Q: What does PBEsol on HSE06 geometries give for As on Si's site next to interstitial F in α-quartz SiO2 [P3221] (charge +1, spin 1/2, about C1 symmetry, nucleus: F with 1 O at 1.93 Å, part of the defect and with the most spin)?
A: The Voronoi atomic spin population ρ is 0.471 electrons.

Task: estimate the DD-PBE0 on HSE06 geometries result for a Sc_Si center in Si-I (charge 0, spin 1/2, about Cs symmetry, nucleus: Si with 4 Si at 2.35 to 2.36 Å, 7.17 Å from the atom with the most spin, mean of 2 alike) (remark: sensitive to the k-mesh).
Answer: Voronoi atomic spin population ρ 0.009 electrons

Q: What does r2SCAN on HSE06 geometries give for a Fe_Ti center in rutile (TiO2) (charge +1, spin 3/2, about C2v symmetry, nucleus: Fe with 6 O at 1.77 to 2.04 Å, part of the defect and with the most spin) (remark: this charge is never the stable one; the ground state is unsure)?
A: The Voronoi atomic spin population ρ is 2.487 electrons.

Task: estimate the HSE06 hybrid DFT result for a H_i-N_i pair in baddeleyite-type HfO2 (charge +1, spin 1/2, about C1 symmetry, nucleus: Hf with 7 O at 2.05 to 2.33 Å and 1 N at 2.18 Å, 2.18 Å from the atom with the most spin) (remark: this charge is never the stable one).
Answer: Voronoi atomic spin population ρ -0.006 electrons and Nd↑ − Nd↓ in the atom's PAW sphere -0.006 electrons

Task: estimate the r2SCAN on HSE06 geometries result for a Ge_Si-H_i pair in 4H-SiC [No. 186] (4H polytype, charge 0, spin 1/2, on the quasi-cubic site of Si, about Cs symmetry, nucleus: Si with 4 C at 1.88 to 1.89 Å, 3.95 Å from the atom with the most spin) (remark: this charge is never the stable one).
Answer: Voronoi atomic spin population ρ 0.018 electrons

Task: estimate the PBEsol on HSE06 geometries result for a N_O center in HfZrO4 [No. 7] (polar orthorhombic phase, Hf and Zr in alternate (001) planes, charge +2, spin 1/2, on the O site with 2 Hf and 1 Zr at a mean 2.11 Å, about C1 symmetry, nucleus: Hf with 7 O at 2.07 to 2.28 Å, 3.1 Å from the atom with the most spin).
Answer: Voronoi atomic spin population ρ 0.010 electrons

Q: What does HSE06 hybrid DFT give for P on Ge's site next to a vacancy of Si in zinc-blende SiGe [F-43m] (an ordered alloy, charge -1, spin 1, about C3v symmetry, nucleus: Ge with 4 Si at 2.40 to 2.41 Å, 4.09 Å from the atom with the most spin, mean of 3 alike) (remark: the ground state is unsure)?
A: The Voronoi atomic spin population ρ is 0.025 electrons, the s-orbital spin population in the atom's PAW sphere is 0.002 electrons, the integrated p spin density inside the atomic PAW sphere is 0.013 electrons and the Nd↑ − Nd↓ in the atom's PAW sphere is 0.001 electrons.

Task: estimate the PBEsol on HSE06 geometries result for interstitial P in zinc-blende GaP [F-43m] (charge 0, spin 1/2, about Cs symmetry, nucleus: Ga with 4 P at 2.36 to 2.37 Å, 5.42 Å from the atom with the most spin, mean of 2 alike).
Answer: Voronoi atomic spin population ρ 0.011 electrons